First-principles data

Compound & Space group & Method & Result \\
\hline
Zn$_2$PbO$_4$ & #65 & SevenNet-0 (machine-learned potential) & Hill shear modulus 41.22 GPa; E$_{Hill}$ 111.3 GPa; Poisson's ratio (Voigt–Reuss–Hill average) 0.350; aggregate compressional wave velocity V$_P$ 4.962 km s⁻¹; aggregate shear-wave velocity V$_S$ 2.386 km s⁻¹; Debye temperature (elastic) 338.2 K \\
InGa4P3Sb2 & R3m & PBEsol & Hill shear modulus 35.57 GPa; E$_{Hill}$ 90.00 GPa; c$_{11}$ 114.2 GPa; c$_{12}$ 41.27 GPa; c$_{13}$ 33.24 GPa; c$_{33}$ 131.3 GPa \\
NbZnCu$_4$ & #216 & PET-OMat-S (machine-learned potential) & Hill shear modulus 46.98 GPa; E$_{Hill}$ 126.6 GPa; c$_{11}$ 175.8 GPa; c$_{12}$ 119.1 GPa; c$_{44}$ 65.88 GPa; Poisson's ratio (Voigt–Reuss–Hill average) 0.347 \\
In4Si3GeO14 & P1 & MACE-MPA-0+D3(BJ) (machine-learned potential) & Hill shear modulus 57.07 GPa; E$_{Hill}$ 149.5 GPa; highest Γ-point phonon frequency of the simulation cell 1110 cm⁻¹; Poisson's ratio (Voigt–Reuss–Hill average) 0.309; aggregate compressional wave velocity V$_P$ 6.349 km s⁻¹; aggregate shear-wave velocity V$_S$ 3.336 km s⁻¹ \\
Ga$_4$AlP$_2$Sb$_3$ & #8 & PET-MAD-S 1.6 (machine-learned potential) & Hill shear modulus 36.80 GPa; E$_{Hill}$ 91.53 GPa; Poisson's ratio (Voigt–Reuss–Hill average) 0.243; H$_V$ (empirical estimate) 5.557 GPa; aggregate compressional wave velocity V$_P$ 4.737 km s⁻¹; aggregate shear-wave velocity V$_S$ 2.758 km s⁻¹ \\
V$_2$InN & #166 & MACE-MPA-0 (machine-learned potential) & Hill shear modulus 52.87 GPa; E$_{Hill}$ 138.8 GPa; c$_{11}$ 193.8 GPa; c$_{12}$ 67.35 GPa; c$_{13}$ 86.20 GPa; c$_{33}$ 258.9 GPa \\
Cd$_2$MgS$_2$Te & #156 & PBEsol & Hill shear modulus 15.57 GPa; E$_{Hill}$ 42.35 GPa; c$_{11}$ 77.45 GPa; c$_{12}$ 39.25 GPa; c$_{13}$ 34.51 GPa; c$_{33}$ 82.53 GPa \\
HfPt$_6$Ga & #123 & PET-OMat-S (machine-learned potential) & Hill shear modulus 72.59 GPa; E$_{Hill}$ 195.0 GPa; c$_{11}$ 328.4 GPa; c$_{12}$ 122.0 GPa; c$_{13}$ 170.0 GPa; c$_{33}$ 283.1 GPa \\
SnSbAsO$_6$ & #149 & MACE-MPA-0 (machine-learned potential) & Hill shear modulus 41.04 GPa; E$_{Hill}$ 109.2 GPa; c$_{11}$ 227.1 GPa; c$_{12}$ 114.3 GPa; c$_{13}$ 59.30 GPa; c$_{33}$ 120.5 GPa \\
Ta$_4$ZrVN$_6$ & #174 & MACE-MPA-0 (machine-learned potential) & Hill shear modulus 78.92 GPa; E$_{Hill}$ 213.0 GPa; c$_{11}$ 337.9 GPa; c$_{12}$ 229.5 GPa; c$_{13}$ 143.3 GPa; c$_{33}$ 414.3 GPa \\
Hf$_2$Mo & #63 & MACE-MPA-0 (machine-learned potential) & Hill shear modulus 49.33 GPa; E$_{Hill}$ 132.9 GPa; Poisson's ratio (Voigt–Reuss–Hill average) 0.347; aggregate compressional wave velocity V$_P$ 4.079 km s⁻¹; aggregate shear-wave velocity V$_S$ 1.976 km s⁻¹; Debye temperature (elastic) 244.2 K \\
Nb$_5$Ir & #65 & SevenNet-l3i5 (machine-learned potential) & Hill shear modulus 29.90 GPa; E$_{Hill}$ 85.50 GPa; Poisson's ratio (Voigt–Reuss–Hill average) 0.430; aggregate compressional wave velocity V$_P$ 4.867 km s⁻¹; aggregate shear-wave velocity V$_S$ 1.706 km s⁻¹; Debye temperature (elastic) 221.6 K \\
Ge$_5$Si$_3$C$_6$ & #8 & PET-MAD-S 1.6 (machine-learned potential) & Hill shear modulus 112.9 GPa; E$_{Hill}$ 272.1 GPa; Poisson's ratio (Voigt–Reuss–Hill average) 0.205; H$_V$ (empirical estimate) 17.05 GPa; aggregate compressional wave velocity V$_P$ 7.921 km s⁻¹; aggregate shear-wave velocity V$_S$ 4.826 km s⁻¹ \\
WRu$_3$O$_8$ & #71 & PET-OMat-S (machine-learned potential) & Hill shear modulus 102.8 GPa; E$_{Hill}$ 268.6 GPa; Poisson's ratio (Voigt–Reuss–Hill average) 0.306; aggregate compressional wave velocity V$_P$ 6.912 km s⁻¹; aggregate shear-wave velocity V$_S$ 3.656 km s⁻¹; Debye temperature (elastic) 546.1 K \\
Co2CuAl3 & C2/m & MACE-MPA-0 (machine-learned potential) & Hill shear modulus 82.61 GPa; E$_{Hill}$ 213.1 GPa; highest Γ-point phonon frequency of the simulation cell 349.1 cm⁻¹; Poisson's ratio (Voigt–Reuss–Hill average) 0.289; aggregate compressional wave velocity V$_P$ 6.797 km s⁻¹; aggregate shear-wave velocity V$_S$ 3.700 km s⁻¹ \\
MgGa$_2$Te$_2$Se$_2$ & #5 & PBEsol & Hill shear modulus 17.21 GPa; E$_{Hill}$ 43.96 GPa; highest Γ-point phonon frequency of the simulation cell 266.2 cm⁻¹; enthalpy of mixing ΔH$_{mix}$ from the I$\bar{4}$ end members MgGa$_2$Te$_4$ and MgGa$_2$Se$_4$ 9.485 meV per atom; Poisson's ratio (Voigt–Reuss–Hill average) 0.277; aggregate compressional wave velocity V$_P$ 3.392 km s⁻¹ \\
Na$_2$YSbTe$_4$ & #10 & PET-OMat-S (machine-learned potential) & Hill shear modulus 16.05 GPa; E$_{Hill}$ 40.42 GPa; Poisson's ratio (Voigt–Reuss–Hill average) 0.259; aggregate compressional wave velocity V$_P$ 3.165 km s⁻¹; aggregate shear-wave velocity V$_S$ 1.806 km s⁻¹; Debye temperature (elastic) 187.5 K \\
BaAg2PtAu & I4mm & MACE-MPA-0 (machine-learned potential) & Hill shear modulus 18.42 GPa; E$_{Hill}$ 50.04 GPa; c$_{11}$ 76.50 GPa; c$_{12}$ 39.57 GPa; c$_{13}$ 53.50 GPa; c$_{33}$ 95.15 GPa \\
Au2Pd2In & C2/m & SevenNet-l3i5 (machine-learned potential) & Hill shear modulus 22.86 GPa; E$_{Hill}$ 64.67 GPa; Poisson's ratio (Voigt–Reuss–Hill average) 0.414; aggregate compressional wave velocity V$_P$ 3.384 km s⁻¹; aggregate shear-wave velocity V$_S$ 1.295 km s⁻¹; Debye temperature (elastic) 168.2 K \\
MgCu2GeTe4 & I-42m & PET-OMAD-S (machine-learned potential) & Hill shear modulus 17.58 GPa; E$_{Hill}$ 47.09 GPa; c$_{11}$ 64.20 GPa; c$_{12}$ 42.99 GPa; c$_{13}$ 41.11 GPa; c$_{33}$ 61.32 GPa \\
Bi$_4$P$_2$S$_3$ & #164 & PET-MAD-S 1.6+D3(BJ) (machine-learned potential) & Hill shear modulus 25.47 GPa; E$_{Hill}$ 64.38 GPa; c$_{11}$ 96.71 GPa; c$_{12}$ 29.82 GPa; c$_{13}$ 29.30 GPa; c$_{33}$ 54.40 GPa \\
TaWNi & #46 & MACE-MPA-0 (machine-learned potential) & Hill shear modulus 74.81 GPa; E$_{Hill}$ 204.8 GPa; highest Γ-point phonon frequency of the simulation cell 251.5 cm⁻¹; enthalpy of mixing ΔH$_{mix}$ from the I4/mcm end members W$_2$Ni and Ta$_2$Ni -34.25 meV per atom; Poisson's ratio (Voigt–Reuss–Hill average) 0.369; aggregate compressional wave velocity V$_P$ 4.778 km s⁻¹ \\
Rb$_2$CsKAg$_4$S$_4$ & #12 & PET-OMat-S (machine-learned potential) & Hill shear modulus 15.85 GPa; E$_{Hill}$ 40.47 GPa; Poisson's ratio (Voigt–Reuss–Hill average) 0.277; aggregate compressional wave velocity V$_P$ 3.409 km s⁻¹; aggregate shear-wave velocity V$_S$ 1.895 km s⁻¹; Debye temperature (elastic) 206.2 K \\
Cd$_3$MgS$_3$Te & #156 & PET-OMAD-S (machine-learned potential) & Hill shear modulus 14.91 GPa; E$_{Hill}$ 40.83 GPa; c$_{11}$ 71.35 GPa; c$_{12}$ 43.98 GPa; c$_{13}$ 39.24 GPa; c$_{33}$ 80.72 GPa \\
NbFePt$_2$ & #123 & PET-OMat-S (machine-learned potential) & Hill shear modulus 110.1 GPa; E$_{Hill}$ 268.2 GPa; c$_{11}$ 240.7 GPa; c$_{12}$ 113.8 GPa; c$_{13}$ 104.3 GPa; c$_{33}$ 306.5 GPa \\
Cd4HgSeTe4 & I-4 & PET-MAD-S 1.6 (machine-learned potential) & Hill shear modulus 12.96 GPa; E$_{Hill}$ 35.05 GPa; c$_{11}$ 54.17 GPa; c$_{12}$ 30.44 GPa; c$_{13}$ 34.86 GPa; c$_{33}$ 48.57 GPa \\
NaKTe & #216 & PET-MAD-S 1.6 (machine-learned potential) & Hill shear modulus 6.49 GPa; E$_{Hill}$ 17.22 GPa; c$_{11}$ 28.37 GPa; c$_{12}$ 10.61 GPa; c$_{44}$ 5.26 GPa; Poisson's ratio (Voigt–Reuss–Hill average) 0.326 \\
La$_2$GaSi & #26 & MACE-MPA-0 (machine-learned potential) & Hill shear modulus 32.93 GPa; E$_{Hill}$ 81.29 GPa; Poisson's ratio (Voigt–Reuss–Hill average) 0.234; aggregate compressional wave velocity V$_P$ 4.006 km s⁻¹; aggregate shear-wave velocity V$_S$ 2.360 km s⁻¹; Debye temperature (elastic) 261.6 K \\
Cd$_2$AlAsN$_4$ & #31 & PET-OMat-S (machine-learned potential) & Hill shear modulus 61.80 GPa; E$_{Hill}$ 161.2 GPa; highest Γ-point phonon frequency of the simulation cell 785.5 cm⁻¹; Poisson's ratio (Voigt–Reuss–Hill average) 0.304; aggregate compressional wave velocity V$_P$ 6.078 km s⁻¹; aggregate shear-wave velocity V$_S$ 3.225 km s⁻¹ \\
Zr3NbPd4Ga4 & Cm & PET-OMat-S (machine-learned potential) & Hill shear modulus 36.48 GPa; E$_{Hill}$ 100.3 GPa; highest Γ-point phonon frequency of the simulation cell 228.4 cm⁻¹; enthalpy of mixing ΔH$_{mix}$ from the I4mm end members NbPdGa and ZrPdGa 6.243 meV per atom; Poisson's ratio (Voigt–Reuss–Hill average) 0.374; aggregate compressional wave velocity V$_P$ 4.566 km s⁻¹ \\
CsAgTe & #194 & SevenNet-0 (machine-learned potential) & Hill shear modulus 8.11 GPa; E$_{Hill}$ 20.96 GPa; c$_{11}$ 47.13 GPa; c$_{12}$ 26.71 GPa; c$_{13}$ 4.76 GPa; c$_{33}$ 16.37 GPa \\
Mg$_5$CdS$_2$Se$_2$Te$_2$ & #1 & PET-OMAD-S (machine-learned potential) & Hill shear modulus 13.82 GPa; E$_{Hill}$ 37.62 GPa; Poisson's ratio (Voigt–Reuss–Hill average) 0.361; aggregate compressional wave velocity V$_P$ 4.202 km s⁻¹; aggregate shear-wave velocity V$_S$ 1.957 km s⁻¹; Debye temperature (elastic) 218.0 K \\